First-principles data

Within r2SCAN, Ba2HfS2Se2 in I4/mmm (+2.4% biaxial strain in the (001) plane) (remark: without LO-TO splitting) is found to have a highest-frequency Γ mode without LO–TO splitting of 294 cm⁻¹.
Within HSE06, HfTiNi2Ge2 in R3m is found to have an atomic volume of 16 A^3/atom.